First-principles data

CCCH(O)O* → CCCHO* + O* on Mo(321) by rev-vdW-DF2 => C–O distance in the transition state, breaking bond 1.75 angstrom, imaginary frequency of the transition state (magnitude, rigid slab) 378 1/cm, net QTAIM charge on the adsorbate in the transition state -2.61 e, ZPVE correction to the forward barrier height -0.04 eV
surface reaction CHOH_ads → CH_ads + OH_ads over Cu(111) by rev-vdW-DF2 => C–O distance in the transition state, breaking bond 1.97 angstrom, imaginary frequency of the transition state (magnitude, rigid slab) 358 1/cm, net QTAIM charge on the adsorbate in the transition state -0.76 e, ZPVE correction to the forward barrier height -0.10 eV